MFM capacitor at 0 V (ferroelectric: Pca21 Hf0.5Zr0.5O2 (001), both electrodes: W (001)), monodomain ferroelectric 8 cation layers thick, bcc W strained to be commensurate with it, ordered cation sublattice, sharp interfaces, zero of polarization at cubic fluorite by TASK on r2SCAN+rVV10 geometries (remark: the same calculation in r2SCAN+rVV10 missed its lab check; the electrode is strained by up to 5.2%; includes any change in the interface's bonding) → change in the electron barrier on polarization switching (pointing away from the electrode minus toward it) -0.34 eV